Crystal & Case & Functional & Remark & Result \\
\hline
SiHI2 adsorbed on Si-terminated IrSi(011) (b < a < c) precovered with 5.1 F nm⁻² & 1.57 nm² cell & rev-vdW-DF2 & this method missed its lab check on clean surfaces; an adsorbed state may be short-lived & ΔΔE_ads vs. clean surface (positive = weaker binding) 0.09 eV \\
SiO2(101) (α-cristobalite, 4.9 single silanols/nm²) & band of the antisymmetric Mo-Cl stretch of Cl bonded to Mo (mixed with the skeletal bend at Mo bonded to two Cl, N and two O; one mode per cell) at the reacting site after the step O-MoOCl3* + NH3 → O-MoOCl2(NH2)* + HCl (earlier: MoOCl4 binds at O-H and loses Cl as HCl), 1.6 nm² cell & DFT (PBEsol) & not checked against measurements; the product may have lower forms; less sure, as it couples to atoms that were held & infrared intensity I_⊥ (per cell, field perpendicular to the surface plane) 0.1 km/mol \\